Calculated properties

CsPb3O6 (Cm)
functional: r²SCAN
ΔEf: -1.09 eV/atom

NaPt4As2 (P42/mnm)
functional: r²SCAN
theoretical density: 13.07 g/cm3
formation energy ΔEcp relative to the most competing phases: 72 meV atom⁻¹
cohesive energy per atom: 4.59 eV/atom
DOS at the Fermi level: 0.40 per eV per atom

VWRh6B2 (Fm-3m)
functional: r²SCAN
max. atomic moment: 2.15 μ_B
magnetization: 0.27 T
abs((N_↑ − N_↓)/(N_↑ + N_↓)) at EF: 81 %
energy gain of the FM state over the most stable alternative spin configuration: 46 meV per magnetic atom

Li3CrI6 (C2/m)
functional: r²SCAN+rVV10
ΔEf: -1.04 eV/atom

RaPr2W2O10 (Ccce)
functional: r²SCAN
theoretical density: 7.34 g/cm3
formation energy ΔEcp relative to the most competing phases: 53 meV atom⁻¹

K2Be2MnS4 (C2/c), transition: Néel
functional: PBE force theorem, mean field
Néel temperature in the mean-field approximation (force theorem): 1546 K

CuCr3O6 (R3), start: HSE06
functional: G0W0 from HSE06
G0W0 quasiparticle band gap with an HSE06 starting point: 1.54 eV
smallest direct QP gap between same-spin bands from one-shot GW on HSE06: 1.56 eV
splitting between majority- and minority-spin conduction band edges in HSE06-based G0W0: 2.62 eV
valence band edge spin splitting (HSE06+G0W0): 1.67 eV

VO (Pmmn)
functional: r²SCAN+U
modulus of rigidity: 105 GPa
Young's modulus E: 264 GPa

Sr2SeBr2 (P-3m1)
functional: r²SCAN+rVV10
net magnetization: 0.00 Bohr magnetons per atom

BaSrCuO3 (Imm2)
functional: r²SCAN
calculated minimum direct energy gap: 1.10 eV

MnTlAs (P4/nmm)
functional: r²SCAN
net magnetization: 0.00 Bohr magnetons per atom

CsAgF3 perovskite
functional: HSE06
max. atomic moment: 0.56 μ_B
magnetization: 0.00 T

Y3Pd2Si (Pnma)
functional: r²SCAN
theoretical density: 6.24 g/cm3
formation energy ΔEcp relative to the most competing phases: 36 meV atom⁻¹
cohesive energy per atom: 5.08 eV/atom
DOS at the Fermi level: 0.72 per eV per atom

Nb4BC4 (P3m1)
functional: r²SCAN
ΔEf: -0.39 eV/atom

CuBr2Cl4 (P-1)
functional: PBE
theoretical density: 2.25 g/cm3
cohesive energy per atom: 1.97 eV/atom

RbTlBi2O4 (C2)
functional: r²SCAN
volume per atom: 21.6 Å³/atom